First-principles data

DFT-r2SCAN predicts that NaAlF4 [Pnma] has a magnetization M of 0.00 μB per atom.
r2SCAN+rVV10 predicts that Y2RuCl2 [R-3m] (remark: the magnetic order is undecided) has a magnetization M of 0.09 μB per atom.
DFT-r2SCAN gives Ca3Au4Zn2Ga5 [Immm] a magnetization M of 0.00 μB per atom.
r2SCAN+rVV10 predicts that ordered Ba0.5Sr0.5As [P-62m] has a magnetization M of 0.00 μB per atom.
DFT-r2SCAN predicts that AgZn7 [Fm-3m] has a magnetization M of 0.00 μB per atom.
DFT-r2SCAN predicts that Fe2PtCu [P4/mmm] has a magnetization M of 1.59 μB per atom.
optB86b-vdW gives ordered Hg0.5Cd0.5O [C2/m] a magnetization M of 0.00 μB per atom.
DFT-HSE06 predicts that Li3AgS2 [Ibam] has a magnetization M of 0.00 μB per atom.
r2SCAN+rVV10 predicts that pharmacolite (CaHAsO4·2H2O) has a magnetization M of 0.00 μB per atom.
r2SCAN+rVV10 gives KLuTe2 [R-3m] a magnetization M of 0.00 μB per atom.
DFT-r2SCAN gives TbNi2Pb [Fm-3m] (remark: 4f moments left out) a magnetization M of 0.00 μB per atom.
DFT-PBE gives B2 YbAg a magnetization M of 0.00 μB per atom.